First-principles data

Calculations on Ba2AuSb in Fm-3m with HSE06 yield a frequency of the lowest Γ-point optical mode (negative values denote imaginary frequencies) of 40.54 cm-1.

With r²SCAN, we obtain for MnRhCoSi in F-43m a frequency of the lowest Γ-point optical mode (negative values denote imaginary frequencies) of 231.2 cm-1.

Calculations on Ti2PtS3Se3 in P3m1 (on the lattice of Sn2PtS3Se3) with r²SCAN+D3(BJ) yield a frequency of the lowest Γ-point optical mode (negative values denote imaginary frequencies) of 18.14 cm-1.

Calculations on K<sub>2</sub>GeCl<sub>6</sub> in I4/m (strained +1.5% in shear between [100] and [001]) with PBEsol yield a frequency of the lowest Γ-point optical mode (negative values denote imaginary frequencies) of 25.44 cm-1, an average ε<sub>∞</sub> of 3.056 and a directionally averaged long-wavelength refractive index of 1.748.

Calculations on LiScC in F-43m with PET-OMAD-S+D3(BJ) (machine-learned potential) yield a frequency of the lowest Γ-point optical mode (negative values denote imaginary frequencies) of 472.4 cm-1, a κ<sub>l</sub>,avg (300 K) of 41.83 W/mK and a Tr(κ<sub>L</sub>)/3 at 300 K with zero isotopic mass variance of 42.63 W/mK.

With r²SCAN, we obtain for NiCuAl<sub>2</sub> in P-6m2 a frequency of the lowest Γ-point optical mode (negative values denote imaginary frequencies) of 117.2 cm-1, a phonon-limited basal-plane resistivity at 300 K of 11.43 uOhm cm, a phonon-limited resistivity along the c axis at 300 K of 5.158 uOhm cm, a total EPC strength λ of 0.268 and an electronic MFP λ<sub>e</sub> (T = 300 K) of 15.14 nm.

Calculations on monoclinic Cu2GeS3 in Cc (+1.5% biaxial strain in the (001) plane) with PBEsol yield a frequency of the lowest Γ-point optical mode (negative values denote imaginary frequencies) of 65.07 cm-1.

With SevenNet-l3i5 (machine-learned potential), we obtain for AuCuGa<sub>2</sub>Se<sub>4</sub> in I-4 (using the AuCuIn<sub>2</sub>Se<sub>4</sub> cell parameters) a frequency of the lowest Γ-point optical mode (negative values denote imaginary frequencies) of 11.66 cm-1.

With r²SCAN, we obtain for Ca2SbBr in R-3m a frequency of the lowest Γ-point optical mode (negative values denote imaginary frequencies) of 49.21 cm-1.

With r²SCAN, we obtain for Ti3Zn2In in P4/mmm a frequency of the lowest Γ-point optical mode (negative values denote imaginary frequencies) of 86.58 cm-1.

Calculations on GaAl<sub>3</sub>AsSb<sub>3</sub> in R3m (ε_[1-100] = -3%, uniaxial) with PBEsol yield a frequency of the lowest Γ-point optical mode (negative values denote imaginary frequencies) of 37.51 cm-1.

With vdW-DF-cx, we obtain for NiO2 in P63mc (-1.5% biaxial strain in the (0001) plane) (remark: doubtful: it relaxed to a cell whose proportions differ from the given one's by over 8%) a frequency of the lowest Γ-point optical mode (negative values denote imaginary frequencies) of 51.47 cm-1.

Calculations on ZrTiGe in P4/nmm with PET-OMat-S (machine-learned potential) yield a frequency of the lowest Γ-point optical mode (negative values denote imaginary frequencies) of 116.0 cm-1.

Calculations on zinc-blende BAs (ε_[001] = -3%, uniaxial) with PBEsol+D3 yield a frequency of the lowest Γ-point optical mode (negative values denote imaginary frequencies) of 713.1 cm-1.

With r²SCAN+rVV10, we obtain for ordered In<sub>0.5</sub>Ga<sub>0.5</sub>Te in P3m1 a frequency of the lowest Γ-point optical mode (negative values denote imaginary frequencies) of 17.03 cm-1.

Calculations on Ag<sub>2</sub>HgSnS<sub>4</sub> in I-42m (ε_[001] = -1%, uniaxial) with r²SCAN yield a frequency of the lowest Γ-point optical mode (negative values denote imaginary frequencies) of 22.82 cm-1.